DFT results

- AlSiP3 (Pnma), P vacancy, site 8d at 0.11 0.06 0.61: hybrid DFT (HSE06) transition level above valence band (+1/0) 0.54 eV, transition level below conduction band (+1/0) 0.33 eV, transition level above valence band (0/-1) 0.85 eV, transition level below conduction band (0/-1) 0.03 eV
- 2H-MoSe2 (P63/mmc), Se on Mo's site: r²SCAN+rVV10 with HSE06 band edges (remark: further charges may be stable; The perfect crystal gains by a distortion that a defect or a carrier set off in another calculation, so it is probably unstable at 0 K, and these numbers are for the undistorted form) transition level above valence band (0/-1) 0.74 eV, transition level below conduction band (0/-1) 0.73 eV, transition level above valence band (-1/-2) 1.36 eV, transition level below conduction band (-1/-2) 0.11 eV
- ZnGa2SiAs4 (I-42m, #121), Ga_Zn: DD-RSH-CAM transition level above valence band (+1/0) 1.79 eV, transition level below conduction band (+1/0) 0.00 eV
- delafossite CuRhO2 (R-3m, #166), Rh_Cu: hybrid DFT (HSE06) transition level above valence band (+1/0) 0.41 eV, transition level below conduction band (+1/0) 1.84 eV, transition level above valence band (0/-1) 1.57 eV, transition level below conduction band (0/-1) 0.69 eV, transition level above valence band (-1/-2) 2.23 eV, transition level below conduction band (-1/-2) 0.02 eV
- Ba3Al4O9 (P-1, #2), O_i: r²SCAN with HSE06 band edges (remark: further charges may be stable) transition level above valence band (0/-2) 2.67 eV, transition level below conduction band (0/-2) 2.75 eV
- Cd2GeSiP4 (I-4), interstitial H: r²SCAN with HSE06 band edges transition level above valence band (+1/-1) 1.33 eV, transition level below conduction band (+1/-1) 0.76 eV
- 2H-tungsten disulfide (P63/mmc, #194), V_W–Nb_W complex: hybrid DFT (HSE06) (remark: Nb_W–v_W(-3) may not be converged) transition level above valence band (-2/-3) 1.28 eV, transition level below conduction band (-2/-3) 0.23 eV
- wurtzite zinc oxide (P63mc, #186), In_Zn–Cu_Zn complex: hybrid DFT (HSE06) transition level above valence band (+1/0) 2.28 eV, transition level below conduction band (+1/0) 0.25 eV